Simulation summary

r²SCAN predicts that a neutral Ba vacancy in BaPt2P3 (P21/c) (Ba-rich) has a formation energy of 4.42 eV. r²SCAN predicts that the neutral point defect V_Mg in AlB2-type MgB2 (Mg-rich) has a formation energy of 2.66 eV.